DFT results

Compound & Space group & Case & Method & Lowest q = 0 optical phonon frequency ν_opt (minus sign if imaginary) [cm^-1] \\
\hline
cubic Co₇Nb & Fm3̄m & - & PET-OMat-S (machine-learned potential) & 85.94 \\
Ir2Co8NiRu & C2 & - & PET-OMat-S (machine-learned potential) & 107.6 \\
indium suboxide & - & 2D sheet & DFT-r2SCAN & 44.56 \\
tetragonal AgMnSi & P4/nmm & - & DFT-PBEsol & 79.58 \\